First-principles data

Task: estimate the r2SCAN result for cubic ZnTe in F-43m, no. 216 ((111)[11-2] shear loading, all other σ_ij = 0) (remark: this method missed its lab check; another distortion may set in much earlier).
Answer: ideal shear strength (ISS) taken as the first peak in true stress 4.17 GPa and ratio of ideal shear strength to shear modulus 0.208

Q: What does RPBE give for an ordered alloy formed by replacing 1 out of every 8 In atoms with Be in InP in F-43m, no. 216 (F-43m In7BeP8 cell, zero net charge, (111)[11-2] shear deformation with all other strains free to relax) (remark: not checked against measurements; earlier instabilities weren't tested; the crystal gives way abruptly)?
A: The ideal shear strength (ISS) taken as the first peak in true stress is 4.55 GPa and the shear strain (engineering) at peak stress is 38.5 %.

Task: estimate the PBEsol result for cubic In2O3 in Ia-3, no. 206 (bixbyite, sheared along [11-1] on (011) planes, other stresses held at zero) (remark: the same calculation in r2SCAN missed its lab check; earlier instabilities weren't tested).
Answer: ideal shear strength (ISS) taken as the first peak in true stress 11.9 GPa

Task: estimate the PBEsol result for cubic Ni3Al in Pm-3m, no. 221 (L1₂ structure, shear on (111) along [1-10], all other stresses relaxed) (remark: this method missed its lab check).
Answer: ideal shear strength (ISS) taken as the first peak in true stress 5.08 GPa and ratio of ideal shear strength to shear modulus 0.076

Task: estimate the r2SCAN result for cubic GaSb in F-43m, no. 216 ((110)[001] shear loading, all other σ_ij = 0) (remark: this method missed its lab check).
Answer: ideal shear strength (ISS) taken as the first peak in true stress 9.38 GPa and ratio of ideal shear strength to shear modulus 0.217

Q: What does RPBE give for hexagonal Hf in P63/mmc, no. 194 ((0001)[1-100] shear loading, all other σ_ij = 0) (remark: the same calculation in r2SCAN missed its lab check)?
A: The ideal shear strength (ISS) taken as the first peak in true stress is 5.55 GPa.

Q: What does RPBE give for PtCoO2 in R-3m (delafossite structure, in shear on (0001) along [0-110], other stresses relaxed) (remark: the same calculation in r2SCAN missed its lab check)?
A: The ideal shear strength (ISS) taken as the first peak in true stress is 27.8 GPa.

Task: estimate the PBEsol result for tetragonal VAl3 in I4/mmm, no. 139 (D0₂₂, (001)[110] shear, other stress components relaxed) (remark: the same calculation in r2SCAN missed its lab check; in r2SCAN an instability sets in before the peak).
Answer: ideal shear strength (ISS) taken as the first peak in true stress 16.9 GPa

Task: estimate the r2SCAN result for AuSn in P63/mmc (NiAs-type structure, in shear on (10-10) along [-12-10], other stresses relaxed) (remark: this method missed its lab check; in r2SCAN an instability sets in before the peak).
Answer: ideal shear strength (ISS) taken as the first peak in true stress 3.24 GPa and ratio of ideal shear strength to shear modulus 0.200

Task: estimate the PBEsol result for Ru in Fm-3m (in shear on (111) along [-1-12], other stresses relaxed) (remark: the same calculation in r2SCAN missed its lab check; in r2SCAN an instability sets in before the peak).
Answer: ideal shear strength (ISS) taken as the first peak in true stress 33.9 GPa

Q: What does RPBE give for cubic CdSe in F-43m, no. 216 ((111)[11-2] shear loading, all other σ_ij = 0) (remark: the same calculation in r2SCAN missed its lab check; another distortion may set in much earlier)?
A: The ideal shear strength (ISS) taken as the first peak in true stress is 2.56 GPa.

Q: What does RPBE give for cubic CoAl in Pm-3m, no. 221 (sheared along [001] on (110) with all other stress components relaxed to a constant 2 GPa hydrostatic tension, stress and strain in excess of their hydrostatic values) (remark: not checked against measurements)?
A: The ideal shear strength (ISS) taken as the first peak in true stress is 19.3 GPa and the shear strain (engineering) at peak stress is 28 %.

Q: What does r2SCAN give for tetragonal Ru2Al3 in I4/mmm, no. 139 (Os2Al3-type, (110)[1-10] shear, other stress components relaxed) (remark: this method missed its lab check)?
A: The ideal shear strength (ISS) taken as the first peak in true stress is 17.1 GPa and the ratio of ideal shear strength to shear modulus is 0.155.

Q: What does RPBE give for Si in P63/mmc (hexagonal-diamond structure, in shear on (0001) along [1-100], other stresses relaxed) (remark: the same calculation in r2SCAN missed its lab check)?
A: The ideal shear strength (ISS) taken as the first peak in true stress is 8.70 GPa.